Calculated properties

PBE0-D3(BJ)//ωB97X-D3(BJ) gives gaseous SnF2I (name: difluoroiodotin) (remark: not checked against measurements; probably a little low, as the bonds to iodine come out too short) a vertical electron affinity of 3.26 eV and an anion vertical detachment energy of 4.15 eV. DFT-r2SCAN gives an O atom (neighbours Ga at 1.84 Å (which has 4 O), In at 2.20 Å (6 O), In at 2.32 Å (6 O), In at 2.40 Å (5 O)) in In-Ga-Zn oxide (amorphous, 2:2:1 metal atomic ratio) (defect-free quenched configuration #3) (remark: not checked against measurements; a learned potential made the glass) an initial-state O 1s binding-energy shift (relative to its element's mean in the defect-free film) of 0.23 eV. transition-state theory on r²SCAN+rVV10 predicts that the reaction C2F3O* → CF3* + CO* at a full inhibitor layer of CF3COOH (bound by CF3COOH → C2OF3* + O* + ½ H2; 3.4 per nm²) on bare W(110) surface (supercell area of 1.48 nm²) (remark: this method missed its lab check on layers' densities and losses) has a Arrhenius activation energy of the forward reaction (250 °C) of 1.88 eV, a log10 of the prefactor of the forward reaction in s⁻¹ (250 °C) of 13.3, a log10 of the rate constant of the forward reaction in s⁻¹ (250 °C) of -4.8 and a log10 of the forward rate per site in s⁻¹, ignoring the reverse reaction (250 °C) of -4.8. r²SCAN+rVV10 gives the reaction SiCl2(g) → SiCl2* (addition to dangling bonds; the Si atom bridges the two sites) at two neighbouring rebonded atoms at a step's foot (bare Si and bare Si) on clean 2×1-reconstructed Si(001) surface containing rebonded SB steps (surface supercell of 4.73 nm²) (remark: a structure isn't fully relaxed; the steps were kept buckled, though a level form with spins is lower in some methods) a length of the new Si-Si bond in the product (shorter of two) of 2.40 Å and a length of the new Si-Si bond in the product (longer of two) of 2.41 Å. ωB97M-V/C-PCM//B3LYP-D4 with no outer waters and a literature proton hydration energy predicts that the acid ionization of [Ru(NH3)2(H2O)4]³⁺ in water to H⁺ and the conjugate base [Ru(NH3)2(OH)(H2O)3]²⁺ (remark: the same calculation in ωB97M-V/SMD missed its lab check) has a pKa at 25 °C of -11.4. DFT-r2SCAN gives wurtzite GaN with Ca on 8.33% of the cation sites and Zr on 8.33% of the cation sites ((0001) film at +2% biaxial strain, one quasi-random Ga40Ca4Zr4N48 cell, single domain) (remark: not checked against measurements) a piezoelectric constant e33 of 1.45 C/m², a piezoelectric constant e31 of -0.26 C/m², a piezoelectric constant e15 of -0.18 C/m² and a piezoelectric constant e31,f of a clamped film of -0.80 C/m². transition-state theory on r²SCAN+rVV10 (no better than guessing on published processes) gives the initial uptake of methoxo(methyl)bis(methylcyclopentadienyl)hafnium with no inhibitor on Cu2O(100) with 5.6 bridging OH per nm² (a model of copper's native oxide) versus amorphous SiO2 with 4.1 OH per nm² (precursor at 10 Pa) (remark: this method missed its lab check on sticking probabilities; first steps on ideal surfaces, not a film's selectivity; one patch of a glass that a learned potential made; the reference surface relaxed to a lower form; the slab has a lower form; this approach missed its lab check on selectivity) a log10 of the uptake rate on oxidised Cu over that on SiO2 (150 °C) of -0.7, a log10 of the uptake rate on oxidised Cu over that on SiO2 (250 °C) of -1.4 and a log10 of the uptake rate on oxidised Cu over that on SiO2 (350 °C) of -1.3. DFT-r2SCAN predicts that SiO2 in P3121 (α-quartz structure, in tension along [0001], other stresses relaxed) has a strain energy (at 1% tensile strain) of 0.4 meV/atom, a strain energy (at 2.5% tensile strain) of 2.5 meV/atom, a strain energy (at 5% tensile strain) of 9.8 meV/atom, a strain energy (at 7.5% tensile strain) of 21.8 meV/atom, a strain energy (at 10% tensile strain) of 38.2 meV/atom and a strain energy (at 12.5% tensile strain) of 59.7 meV/atom.